Relaxed structures from a DFT study of the reaction Si-O + H2S → Si-SH + H-O of one molecule with one Si-O bond in porous organosilicate glass (SiCOH) with two methyl groups to three Si (modelled as Si27C18O45H54)

They can include metastable forms, forms that only their symmetry keeps from distorting, and reference structures, such as a clean host or a free molecule. Many lattices were held, and may come from another functional. Learned potentials proposed many of the starting structures, and made any amorphous part.

A cell of the film with the gas or its products, at a minimum along the reaction's path (18 C, 56 H, 45 O, 1 S and 27 Si atoms), relaxed in r2SCAN+rVV10:
147
Lattice="13.1147 -0.3886 -0.0922 -0.3884 13.3201 0.3641 -0.1153 0.3827 12.5071" pbc="T T T"
O 9.923 -0.067 -0.055
C 11.591 3.274 0.019
O 3.173 1.064 0.13
Si 10.842 12.29 0.353
Si 8.421 -0.095 0.574
Si 2.043 11.099 0.648
O 0.873 5.082 0.661
H 9.846 10.124 0.994
O 8.046 1.392 1.113
H 11.517 2.945 1.062
Si 2.32 5.683 1.102
S 11.479 7.206 1.201
H 12.382 8.2 1.199
H 12.436 6.264 1.281
O 1.676 9.653 1.251
Si 3.151 0.402 1.596
H 6.338 3.855 1.643
H 3.498 3.618 1.69
H 8.009 4.445 1.681
O 1.997 7.09 1.832
O 2.471 12.126 1.827
O 11.628 12.518 1.762
H 4.554 8.774 2.143
C 7.261 3.867 2.231
C 3.206 4.529 2.224
H 6.879 9.375 2.243
O 8.054 12.188 2.196
O 4.592 0.617 2.275
Si 2.137 8.59 2.399
O 2.025 1.127 2.498
Si 7.861 2.158 2.535
H 4.113 4.985 2.635
C 3.852 8.925 2.969
H 2.556 4.23 3.053
O 12.702 10.541 3.117
H 7.058 4.387 3.174
H 8.353 9.296 3.22
C 7.317 9.653 3.206
Si 11.895 11.947 3.243
O 9.279 2.157 3.324
H 3.973 9.954 3.327
Si 5.61 0.244 3.475
O 6.806 1.327 3.469
Si 7.311 11.473 3.456
O 1.049 8.734 3.597
O 5.793 12.07 3.575
H 4.137 8.246 3.78
Si 1.254 1.114 3.917
H 6.768 9.132 3.995
O 10.521 11.675 4.035
H 11.158 6.197 4.142
O -0.366 13.397 4.202
O 0.682 2.585 4.269
Si 0.264 9.953 4.31
Si 9.886 2.002 4.826
O 11.3 2.794 4.838
O 8.069 11.862 4.843
O 4.871 0.31 4.901
H 9.804 7.025 4.925
H 2.763 6.198 4.974
O 2.263 0.681 5.094
C 10.747 6.5 5.109
O 1.332 10.838 5.15
O 10.181 0.441 5.159
O 12.24 8.945 5.174
Si 9.606 12.167 5.292
Si 12.826 2.751 5.378
H 10.535 5.593 5.684
O 0.13 4.675 5.769
Si 3.596 0.247 5.903
H 8.527 3.763 5.875
H 3.075 4.755 5.942
C 2.708 5.786 5.987
Si 11.927 7.581 6.007
H 7.775 2.168 6.06
C 8.73 2.705 6.077
H 2.461 8.441 6.261
O 0.245 7.228 6.368
Si 0.966 5.789 6.589
H 3.381 6.358 6.632
H 3.957 9.332 6.581
Si 1.986 10.792 6.638
H 12.721 0.674 6.715
H 9.891 10.196 6.727
C 10.046 11.273 6.832
O 3.013 12.04 6.786
C 12.987 1.72 6.9
C 2.911 9.216 6.883
H 3.933 2.392 7.073
H 9.144 2.63 7.088
H 11.104 11.427 7.075
C 3.882 1.336 7.353
H 0.896 2.13 7.38
O 11.301 8.044 7.433
H 12.332 2.1 7.692
O 0.74 10.96 7.677
H 9.448 11.631 7.676
H 4.825 1.075 7.845
H 2.88 8.867 7.92
H 3.077 1.213 8.086
O 0.922 5.446 8.184
H 4.79 10.227 8.876
H 4.711 7.332 9.006
Si 11.565 8.017 9.036
Si 0.482 10.807 9.264
O 12.327 6.628 9.396
H 4.43 5.648 9.468
O 12.522 9.261 9.459
H 4.671 11.863 9.532
H 2.635 3.603 9.579
Si 0.541 6.117 9.61
H 9.318 7.28 9.647
H 9.444 9.047 9.662
C 4.726 10.804 9.803
O -0.091 12.206 9.849
C 4.585 6.658 9.86
C 9.964 8.12 9.922
H 4.038 2.602 10.011
O 1.892 10.454 9.96
O 1.767 7.052 10.107
C 3.201 3.179 10.415
H 5.52 6.662 10.428
H 5.65 10.645 10.367
O 1.421 0.963 10.615
O 0.26 4.909 10.634
Si 3.267 10.315 10.805
Si 3.175 7.211 10.908
H 7.089 0.442 10.955
H 3.613 4.004 11.007
H 10.117 8.096 11.005
Si 0.038 13.034 11.231
O 3.381 8.774 11.311
Si 2.134 2.144 11.488
O 11.706 13.157 11.645
H 9.626 10.779 11.752
H 6.948 12.079 11.802
H 11.041 2.87 11.901
O 3.159 11.294 12.11
O 0.989 2.999 12.249
Si 0.106 4.36 12.16
C 6.699 13.078 12.173
O 3.113 6.335 12.278
H 10.871 4.562 12.409
O 0.629 12.053 12.383
H 11.159 10.289 12.472
C 10.266 10.902 12.631
H 5.682 13.043 12.579

A cell of the film with the gas or its products, at a minimum along the reaction's path (18 C, 56 H, 45 O, 1 S and 27 Si atoms), relaxed in r2SCAN+rVV10:
147
Lattice="13.1147 -0.3886 -0.0922 -0.3884 13.3201 0.3641 -0.1153 0.3827 12.5071" pbc="T T T"
O 9.722 0.112 -0.04
H 11.573 2.524 0.099
Si 8.192 0.024 0.493
S 0.744 9.553 0.599
C 12.058 3.335 0.654
O 1.192 5.503 0.691
H 11.341 4.156 0.755
H 4.02 3.759 0.992
Si 2.645 10.535 1.041
O 7.779 1.485 1.071
Si 2.718 5.877 1.117
Si 2.99 0.278 1.424
O 11.365 12.174 1.537
H 12.294 2.968 1.659
H 6.573 4.167 1.675
C 3.641 4.421 1.774
O 2.516 11.971 1.771
H 8.296 4.471 1.945
O 3.4 9.532 2.062
H 6.163 9.505 2.07
O 7.8 12.241 2.053
O 4.337 0.677 2.227
O 1.735 0.915 2.23
O 2.661 6.98 2.296
H 2.985 3.821 2.416
C 7.408 3.98 2.354
H 4.488 4.755 2.381
Si 7.719 2.18 2.539
H 7.87 9.3 2.537
C 6.896 9.682 2.863
O 12.588 10.319 2.985
Si 11.69 11.679 3.032
Si 2.803 8.385 3.069
O 9.127 1.92 3.304
H 7.177 4.446 3.318
Si 7.043 11.465 3.266
Si 5.391 0.322 3.395
O 6.55 1.445 3.408
O 1.316 8.836 3.537
O 5.586 12.158 3.479
Si 1.03 0.869 3.685
H 6.589 9.112 3.743
O 10.333 11.359 3.84
O 12.482 12.817 3.859
H 4.901 7.765 4.118
O 0.516 2.33 4.161
Si 0.153 9.735 4.183
C 3.971 8.217 4.475
O 7.879 11.675 4.648
O 12.138 8.382 4.733
O 2.068 0.337 4.795
Si 9.768 1.706 4.782
O 11.165 2.531 4.82
O 4.703 0.358 4.852
H 4.211 9.195 4.907
O 10.1 0.132 5.012
H 10.562 5.708 4.974
Si 9.43 11.881 5.094
Si 12.693 2.377 5.348
H 3.571 7.575 5.261
O 0.807 10.666 5.32
H 2.902 5.32 5.425
H 9.607 6.961 5.797
O 0.055 4.228 5.94
C 10.507 6.343 5.864
H 7.655 1.805 6.028
H 8.452 3.388 5.998
Si 12.027 7.37 6
C 8.624 2.311 6.094
O 0.251 6.827 6.116
Si 2.983 13.346 6.07
H 12.665 0.137 6.417
O 2.952 11.747 6.409
C 2.631 5.293 6.485
H 9.639 9.847 6.452
H 2.001 8.359 6.641
C 9.813 10.916 6.611
C 12.806 1.173 6.738
Si 0.81 5.421 6.715
H 10.405 5.68 6.731
Si 1.662 10.791 6.683
H 2.991 4.344 6.897
H 10.865 11.041 6.893
H 3.161 6.096 7.008
H 3.377 2.07 7.085
H 9.039 2.127 7.091
C 3.414 0.992 7.269
H 0.658 1.627 7.337
C 2.249 9.163 7.337
O 12.027 8.283 7.352
H 12.037 1.396 7.487
H 3.334 9.168 7.48
H 9.193 11.247 7.451
O 0.663 11.561 7.72
H 4.351 0.776 7.795
H 2.588 0.728 7.938
O 0.448 5.359 8.308
H 1.789 8.906 8.296
H 4.575 10.842 8.606
H 4.895 7.34 8.903
Si 11.932 8.325 8.976
H 9.609 9.084 9.136
H 9.714 7.315 9.205
Si 0.429 11.384 9.305
C 10.185 8.245 9.539
O 12.622 9.701 9.503
H 3.071 3.822 9.64
O 12.782 7.094 9.6
Si 0.556 6.137 9.723
C 4.695 11.039 9.676
H 4.087 2.377 9.808
H 4.869 12.112 9.8
H 5.072 5.879 9.886
C 4.895 6.958 9.93
O -0.314 12.706 9.853
O 2.104 6.53 10
H 5.589 10.515 10.027
O 1.87 11.209 10.017
C 3.529 3.137 10.363
O 1.162 1.576 10.508
H 5.735 7.416 10.46
H 10.123 8.283 10.631
Si 3.211 10.536 10.632
O 2.98 8.928 10.652
H 6.943 0.668 10.842
Si 3.296 7.335 10.76
O 0.004 5.168 10.883
H 9.556 11.352 10.901
H 4.243 3.707 10.967
O 11.856 0.336 11.242
Si -0.17 13.624 11.185
Si 2.253 2.368 11.438
H 6.796 12.277 11.6
H 10.873 10.559 11.776
H 1.014 9.572 11.871
C 10.002 11.215 11.892
C 6.529 13.253 12.018
O 3.373 11.05 12.175
O 1.454 3.472 12.307
O 3.354 6.905 12.323
Si 0.349 4.662 12.4
O 0.567 12.817 12.369
H 5.499 13.19 12.386
O 2.983 1.341 12.474
H 9.278 10.696 12.531
H 0.252 11.926 12.633
Si 10.489 12.836 12.63

A cell of the film after the reaction (18 C, 56 H, 45 O, 1 S and 27 Si atoms), relaxed in r2SCAN+rVV10:
147
Lattice="13.1147 -0.3886 -0.0922 -0.3884 13.3201 0.3641 -0.1153 0.3827 12.5071" pbc="T T T"
O 9.728 0.092 -0.041
H 11.564 2.522 0.103
Si 8.198 0.002 0.49
S 0.726 9.559 0.607
C 12.054 3.328 0.66
O 1.186 5.498 0.696
H 11.34 4.151 0.768
H 3.998 3.736 1.009
Si 2.63 10.538 1.043
O 7.783 1.464 1.066
Si 2.715 5.869 1.115
Si 2.995 0.284 1.419
O 11.381 12.163 1.523
H 12.291 2.955 1.662
H 6.557 4.144 1.66
C 3.633 4.416 1.783
O 2.507 11.978 1.766
H 8.286 4.454 1.879
O 3.381 9.541 2.073
H 6.117 9.484 2.146
O 7.803 12.219 2.05
O 4.352 0.675 2.211
O 1.751 0.931 2.233
C 7.409 3.971 2.321
O 2.663 6.983 2.282
H 2.979 3.835 2.443
H 4.49 4.754 2.374
Si 7.726 2.174 2.527
H 7.847 9.29 2.525
C 6.891 9.673 2.897
O 12.589 10.315 2.99
Si 11.698 11.679 3.024
Si 2.791 8.381 3.068
O 9.134 1.922 3.295
H 7.203 4.455 3.281
Si 7.048 11.461 3.275
Si 5.397 0.325 3.388
O 6.557 1.447 3.404
O 1.299 8.812 3.538
O 5.593 12.16 3.483
Si 1.036 0.875 3.683
H 6.634 9.112 3.799
O 10.335 11.376 3.83
O 12.492 12.82 3.845
H 4.894 7.766 4.114
O 0.516 2.333 4.162
Si 0.16 9.737 4.189
C 3.959 8.208 4.474
O 7.888 11.69 4.652
O 2.066 0.337 4.798
O 4.701 0.367 4.84
Si 9.771 1.716 4.776
O 11.166 2.545 4.82
O 12.141 8.408 4.767
H 4.191 9.182 4.916
O 10.11 0.144 5.012
H 10.532 5.745 4.96
Si 9.441 11.894 5.091
H 3.56 7.555 5.252
O 0.85 10.675 5.299
Si 12.693 2.377 5.35
H 2.925 5.296 5.491
H 9.601 6.984 5.828
C 10.498 6.358 5.867
H 7.665 1.785 6.037
H 8.41 3.39 5.955
O 0.067 4.221 5.954
Si 12.024 7.373 6.014
C 8.618 2.322 6.081
O 0.245 6.824 6.107
Si 2.986 13.363 6.07
H 12.666 0.129 6.401
H 9.642 9.857 6.439
O 2.961 11.77 6.436
C 2.627 5.304 6.544
H 1.979 8.361 6.642
C 9.834 10.923 6.601
C 12.794 1.163 6.733
Si 0.8 5.426 6.729
H 10.402 5.676 6.719
Si 1.678 10.797 6.679
H 10.891 11.032 6.868
H 3.302 2.107 7.046
H 2.983 4.374 7.001
H 9.047 2.18 7.078
H 3.137 6.13 7.051
C 3.425 1.039 7.25
H 0.64 1.619 7.345
C 2.268 9.165 7.321
O 12.03 8.261 7.382
H 3.357 9.153 7.418
H 12.014 1.374 7.473
H 9.23 11.258 7.451
H 4.401 0.904 7.73
O 0.652 11.54 7.71
H 2.653 0.734 7.963
O 0.403 5.38 8.314
H 1.843 8.923 8.3
H 4.545 10.824 8.601
H 4.889 7.354 8.899
Si 11.931 8.323 9.003
H 9.724 7.288 9.225
H 9.599 9.055 9.168
Si 0.42 11.385 9.297
O 12.596 9.718 9.513
O 12.801 7.115 9.644
C 10.185 8.221 9.565
H 3.067 3.851 9.656
Si 0.549 6.14 9.735
C 4.68 11.004 9.672
H 4.083 2.403 9.801
H 4.878 12.072 9.807
O -0.31 12.721 9.828
H 5.099 5.905 9.893
C 4.894 6.98 9.928
O 2.107 6.507 9.989
H 5.567 10.457 10.007
O 1.861 11.204 10.008
C 3.527 3.156 10.367
O 1.165 1.584 10.498
H 5.721 7.462 10.459
Si 3.193 10.521 10.632
H 10.122 8.25 10.657
O 2.945 8.915 10.658
H 6.947 0.643 10.838
Si 3.287 7.325 10.756
O -0.002 5.165 10.891
H 9.552 11.351 10.893
H 4.242 3.717 10.977
O 11.861 0.337 11.233
Si -0.166 13.63 11.167
Si 2.252 2.373 11.435
H 6.812 12.254 11.595
H 10.904 10.569 11.722
H 1.004 9.557 11.887
C 10.025 11.207 11.87
C 6.538 13.228 12.014
O 3.356 11.039 12.174
O 1.448 3.468 12.311
O 3.352 6.883 12.314
O 0.574 12.812 12.342
Si 0.344 4.657 12.405
H 5.508 13.158 12.381
O 2.982 1.343 12.467
H 9.327 10.664 12.518
H 0.25 11.925 12.608
Si 10.5 12.826 12.618

A cell of the film after the gas was taken out (18 C, 54 H, 45 O and 27 Si atoms), relaxed in r2SCAN+rVV10:
144
Lattice="13.1147 -0.3886 -0.0922 -0.3884 13.3201 0.3641 -0.1153 0.3827 12.5071" pbc="T T T"
O 3.139 1.046 0.138
C 10.533 10.383 0.326
H 11.469 9.818 0.405
Si 10.853 12.197 0.399
O 0.817 5.11 0.6
Si 2.06 11.079 0.638
H 11.462 2.93 0.961
Si 7.993 13.079 0.961
O 8.059 1.275 1.088
Si 2.255 5.684 1.095
O 1.69 9.635 1.234
H 9.881 10.074 1.151
H 7.934 4.339 1.438
H 6.273 3.725 1.524
Si 3.155 0.376 1.6
H 3.394 3.589 1.659
O 2.487 12.101 1.823
O 11.61 12.583 1.795
O 1.948 7.075 1.858
C 7.222 3.792 2.064
C 3.117 4.498 2.204
H 4.51 8.742 2.209
O 4.611 0.593 2.252
O 8.009 12.091 2.259
Si 2.088 8.579 2.405
O 2.046 1.09 2.529
Si 7.861 2.117 2.462
H 6.802 9.306 2.462
H 4.031 4.934 2.62
H 2.463 4.199 3.03
H 7.055 4.373 2.976
C 3.792 8.899 3.021
O 12.695 10.61 3.147
O 9.278 2.19 3.251
Si 11.879 12.007 3.275
O 6.822 1.321 3.445
H 8.28 9.249 3.436
C 7.25 9.623 3.408
H 3.911 9.928 3.378
Si 5.603 0.265 3.487
O 0.975 8.76 3.578
Si 7.277 11.452 3.564
O 5.766 12.069 3.679
H 4.058 8.221 3.838
O -0.003 0.14 3.876
Si 1.259 1.141 3.937
H 11.274 6.357 4.011
O 10.505 11.725 4.064
O 0.716 2.634 4.244
H 6.695 9.153 4.224
Si 0.271 10.01 4.318
O 11.315 2.846 4.739
Si 9.889 2.074 4.755
H 9.872 7.095 4.816
O 4.846 0.423 4.896
H 2.777 6.223 4.926
O 8.066 11.896 4.917
C 10.825 6.583 4.984
O 10.161 0.521 5.14
O 2.233 0.713 5.144
O 1.39 10.866 5.121
O 12.27 9.034 5.233
Si 12.827 2.813 5.32
Si 9.606 12.239 5.324
H 10.625 5.628 5.48
O 0.124 4.741 5.705
H 8.568 3.892 5.754
Si 3.593 0.299 5.918
H 3.083 4.782 5.897
C 2.721 5.815 5.941
H 7.784 2.319 5.985
C 8.749 2.837 5.985
Si 11.954 7.627 5.988
H 2.494 8.471 6.251
O 0.27 7.276 6.362
Si 0.981 5.824 6.546
H 4 9.358 6.538
H 3.396 6.385 6.584
Si 2.036 10.825 6.615
H 12.714 0.751 6.681
H 9.977 10.311 6.799
O 3.059 12.075 6.768
C 12.954 1.804 6.86
C 2.959 9.249 6.86
C 10.098 11.395 6.879
H 9.165 2.78 6.996
H 3.895 2.429 7.121
H 11.155 11.589 7.098
C 3.864 1.368 7.385
H 0.85 2.239 7.372
O 11.268 8.002 7.413
H 12.267 2.182 7.625
O 0.788 10.993 7.653
H 9.507 11.753 7.728
H 4.811 1.117 7.876
H 2.945 8.906 7.899
H 3.06 1.22 8.113
O 0.943 5.447 8.133
H 4.799 10.218 8.857
H 4.765 7.284 9.046
Si 11.589 7.999 9.007
Si 0.509 10.808 9.232
O 12.358 6.616 9.371
O 12.548 9.252 9.387
H 4.455 5.605 9.509
H 4.686 11.853 9.513
H 2.635 3.575 9.582
Si 0.569 6.097 9.571
H 9.384 7.232 9.729
H 9.463 9.002 9.686
C 4.739 10.794 9.784
O -0.078 12.19 9.84
C 4.612 6.614 9.9
C 10.018 8.096 9.95
O 1.907 10.442 9.942
H 4.028 2.574 10.045
O 1.797 7.024 10.077
H 5.665 10.634 10.343
C 3.186 3.156 10.43
H 5.535 6.611 10.489
O 1.368 0.966 10.627
O 0.28 4.875 10.577
Si 3.282 10.303 10.788
Si 3.185 7.193 10.912
H 6.996 0.247 11.006
H 3.59 3.984 11.022
H 10.208 8.113 11.027
Si 0.024 13.005 11.233
O 3.395 8.761 11.286
Si 2.102 2.134 11.5
O 11.674 13.062 11.656
H 11.028 2.867 11.787
H 9.93 10.493 11.892
H 6.832 11.898 11.912
Si 0.084 4.363 12.115
O 3.174 11.279 12.096
C 6.615 12.916 12.25
O 0.969 3.005 12.259
H 10.837 4.553 12.31
O 3.086 6.35 12.297
O 9.747 0.108 12.435
C 11.443 3.65 12.43
O 0.649 12.04 12.377
H 5.608 12.919 12.681

A cell of the film with the gas or its products, at a minimum along the reaction's path (18 C, 56 H, 45 O, 1 S and 27 Si atoms), relaxed in r2SCAN+rVV10:
147
Lattice="12.8993 0.5674 -0.1927 0.5635 13.8189 0.6323 -0.2116 0.6282 13.1266" pbc="T T T"
H 8.232 2.693 0.036
O 0.895 2.878 0.474
H 3.924 0.417 0.623
O 10.244 6.658 0.595
C 7.678 2.08 0.754
O 1.143 12.245 0.808
Si 8.218 14.148 0.835
H 6.673 2.497 0.867
O 7.084 10.673 1.01
O 9.687 13.471 1.043
O 2.04 6.049 1.248
O 0.853 0.566 1.716
H 8.191 2.164 1.718
O 11.024 11.294 1.658
O 7.132 13.263 1.666
H 4.366 11.781 1.812
Si 0.565 2.14 1.865
O 12.49 6.611 1.991
O 11.918 3.003 2.081
Si 10.863 6.587 2.099
Si 10.686 12.818 2.128
Si 6.786 11.751 2.185
O 12.058 13.658 2.182
Si 0.773 12.891 2.253
H 1.031 8.784 2.357
Si 1.139 6.363 2.567
O 10.446 5.136 2.736
C 5.022 11.658 2.681
H 10.592 8.921 2.809
O 1.518 2.738 3.039
C 10.217 7.949 3.144
H 9.123 7.986 3.118
C 1.353 8.09 3.141
H 4.803 10.687 3.135
Si 11.246 3.858 3.297
H 2.398 8.302 3.387
O 7.775 11.395 3.432
H 2.442 11.519 3.418
H 4.783 12.438 3.411
H 0.81 10.879 3.626
C 1.4 11.8 3.588
O 10.01 12.813 3.594
H 7.298 2.816 3.684
O 1.607 5.316 3.73
H 0.755 8.279 4.038
H 5.686 2.2 4.086
O 10.225 2.924 4.117
Si 1.188 3.834 4.202
H 10.525 7.805 4.185
O 12.474 4.332 4.272
Si 8.736 12.228 4.448
C 6.671 2.444 4.498
H 12.628 1.119 4.627
H 1.329 12.285 4.566
H 11.915 13.767 4.862
O 7.866 13.481 5.015
H 2.431 0.453 5.145
H 6.539 3.263 5.213
Si 7.425 0.982 5.323
Si 10.425 1.894 5.378
H 9.916 10.305 5.402
O 1.99 3.479 5.548
C 12.278 14.457 5.627
O 8.999 1.199 5.659
C 9.358 11.158 5.801
H 3.946 1.011 5.88
C 2.888 0.808 6.075
H 8.537 10.776 6.414
H 10.029 11.729 6.453
H 12.552 13.887 6.52
O 6.678 0.693 6.738
Si 2.034 2.31 6.698
O 10.811 2.768 6.689
H 2.491 5.458 6.834
H 12.384 5.479 6.838
O 0.509 1.955 7.116
S 2.49 6.744 7.225
H 3.4 13.817 7.444
Si 12.081 3.168 7.613
C 12.211 4.993 7.804
H 8.037 3.318 7.888
O 2.781 2.983 7.971
Si 6.621 1.325 8.234
H 11.293 5.409 8.231
O 5.214 2.116 8.391
H 1.89 6.445 8.387
H 8.981 1.981 8.548
H 11.978 12.351 8.466
C 8.009 2.48 8.592
H 0.137 4.681 8.668
O 11.857 2.436 9.051
Si 3.857 2.608 9.129
H 10.348 12.312 9.171
C 11.374 12.661 9.325
H 11.366 13.756 9.353
H 4.463 4.942 9.531
H 7.881 2.887 9.602
O 7.215 13.887 9.9
O 3.256 1.372 10.005
C 4.168 4.097 10.162
H 9.53 5.835 10.26
Si 12.084 2.618 10.642
H 3.267 4.387 10.713
O 12.32 10.36 10.755
H 4.969 3.92 10.888
Si 12.075 11.978 10.873
H 8.491 7.072 10.981
O 0.016 3.446 11.057
H 3.638 7.3 11.113
H 7.381 9.116 11.112
H 9.825 3.419 11.181
C 9.167 6.244 11.209
O 0.114 0.86 11.405
H 9.954 1.66 11.36
O 0.602 12.102 11.43
Si 6.981 13.515 11.444
C 10.474 2.611 11.531
O 11.354 8.027 11.528
H 8.587 5.468 11.717
O 7.668 12.088 11.734
O 5.407 13.411 11.795
Si 12.337 9.246 11.932
H 5.84 9.547 11.861
O 1.26 5.544 12.037
Si 4.062 14.306 11.983
C 6.9 9.364 12.063
O 11.053 12.207 12.14
O 2.854 13.232 12.149
C 3.592 7.17 12.198
Si 10.563 6.802 12.262
Si 0.169 4.397 12.353
O 0.934 8.148 12.374
Si 1.26 13.222 12.385
O 7.649 14.679 12.373
O 11.627 5.596 12.518
H 4.243 6.334 12.468
H 10.61 2.722 12.613
H 4.48 2.264 12.727
H 3.989 8.075 12.667
H 6.984 8.5 12.729
C 3.613 1.601 12.813
Si 1.876 6.876 12.763
Si 7.672 10.855 12.797
H 2.718 2.229 12.881
O 9.226 10.555 13.171
O 11.784 9.964 13.297
Si 10.699 11.178 13.352

A cell of the film with the gas or its products, at a minimum along the reaction's path (18 C, 56 H, 45 O, 1 S and 27 Si atoms), relaxed in r2SCAN+rVV10:
147
Lattice="12.8993 0.5674 -0.1927 0.5635 13.8189 0.6323 -0.2116 0.6282 13.1266" pbc="T T T"
C 3.923 1.169 0.161
H 4.92 1.615 0.228
H 3.193 1.983 0.184
O 0.921 2.759 0.174
H 8.561 2.858 0.333
Si 7.767 0.558 0.417
O 10.381 6.758 0.565
H 6.892 2.814 0.93
C 7.86 2.306 0.968
H 3.776 0.554 1.051
O 7.492 10.976 1.241
O 9.786 13.657 1.174
O 2.147 5.945 1.278
H 4.584 11.876 1.519
O 11.145 11.449 1.569
O 0.918 0.648 1.732
Si 0.631 2.228 1.667
O 11.985 3.128 1.838
O 7.259 13.527 1.942
H 8.237 2.37 1.996
O 12.598 6.656 2.002
Si 10.97 6.643 2.078
Si 0.742 13.047 2.086
H 1.269 8.752 2.205
Si 10.75 12.89 2.217
H 2.469 11.322 2.407
Si 6.883 11.988 2.353
O 12.107 13.735 2.442
C 5.07 11.761 2.493
Si 1.257 6.362 2.58
O 1.605 2.967 2.725
O 10.519 5.189 2.68
H 10.703 8.973 2.785
H 4.85 10.756 2.866
C 1.579 11.661 2.941
H 0.885 10.819 3.004
Si 11.32 3.862 3.128
H 9.231 8.04 3.102
C 10.324 8.004 3.126
C 1.531 8.109 3.05
H 4.625 12.479 3.19
H 6.057 1.672 3.283
H 2.574 8.297 3.321
O 10.01 12.698 3.633
O 10.327 2.827 3.84
O 1.671 5.369 3.812
O 7.588 11.647 3.776
H 0.904 8.395 3.901
H 1.87 11.934 3.959
Si 1.265 3.826 4.07
O 12.55 4.274 4.122
H 10.635 7.86 4.167
H 2.09 0.344 4.274
C 5.78 1.649 4.341
H 0.347 0.611 4.42
H 4.93 0.965 4.454
H 5.435 2.646 4.632
Si 8.831 12.213 4.662
C 1.269 0.459 4.989
H 9.756 10.014 5.187
H 11.448 13.816 5.22
Si 10.017 2.194 5.313
O 2.026 3.215 5.343
Si 7.165 1.083 5.407
O 8.397 2.15 5.435
O 8.32 13.478 5.53
C 9.473 10.898 5.767
Si 1.651 1.83 6.165
H 1.732 13.339 6.176
C 11.337 14.347 6.168
H 10.356 11.241 6.316
O 10.62 3.219 6.416
H 12.501 5.725 6.442
H 8.714 10.599 6.496
H 12.321 14.44 6.632
H 10.716 13.738 6.83
O 6.633 0.914 6.937
O 2.921 1.31 7.011
O 0.331 2.144 7.065
H 3.599 1.875 7.407
Si 11.914 3.529 7.356
C 12.174 5.349 7.416
H 11.235 5.852 7.673
H 8 3.574 7.972
H 12.923 5.631 8.16
Si 6.567 1.618 8.39
H 12.323 12.385 8.394
O 5.144 2.446 8.499
H 8.942 2.226 8.602
C 7.985 2.749 8.692
S 2.881 4.392 8.745
O 11.512 2.933 8.821
H 10.672 12.217 9.03
C 11.661 12.643 9.226
H 11.568 13.734 9.248
Si 4.25 3.092 9.718
H 7.933 3.168 9.702
H 1.917 4.162 9.657
O 7.1 14.25 10.134
H 9.606 5.986 10.222
Si 12.029 2.857 10.346
H 5.864 4.809 10.434
O 3.432 1.906 10.476
O 0.115 1.017 10.713
O 0.017 3.653 10.808
O 12.619 10.421 10.771
Si 12.344 12.035 10.812
C 5.344 3.977 10.919
H 8.624 7.271 10.945
C 9.265 6.414 11.171
H 3.8 7.159 11.175
H 10.064 1.769 11.305
H 9.886 3.532 11.33
H 7.153 9.388 11.308
H 6.093 3.306 11.357
O 0.852 12.211 11.358
C 10.593 2.712 11.489
O 11.497 8.144 11.509
Si 3.545 0.852 11.716
H 4.737 4.388 11.732
H 8.653 5.665 11.685
Si 6.955 13.801 11.666
O 7.643 12.358 11.855
O 7.121 1.098 11.973
O 1.377 5.58 11.998
Si 12.507 9.324 11.958
O 11.276 12.305 12.034
O 5.398 13.7 12.104
Si 0.229 4.463 12.193
Si 10.682 6.922 12.221
Si 1.219 13.563 12.168
C 3.713 7.19 12.265
C 6.85 9.662 12.323
H 5.78 9.889 12.298
O 2.815 13.69 12.357
H 10.888 2.719 12.543
O 11.728 5.693 12.45
O 1.059 8.164 12.502
H 4.028 8.18 12.606
H 4.406 6.457 12.687
Si 1.994 6.864 12.804
Si 7.793 11.122 12.906
H 7.008 8.798 12.974
O 9.37 10.748 13.019
O 11.906 10.085 13.278
Si 10.852 11.329 13.264
O 0.487 13.46 13.607
